Computed values

[DFT (r2SCAN)] Nb2BTe2 (space group No. 164), wavelength: 633, thickness: 10: minimum plasma energy over polarizations = 2.16 eV, power reflection coefficient at 633 nm = 48 %, −ε1/ε2 at 633 nm = 0.00, lightness index L* = 72, colour coordinate a* = 5, b* = -4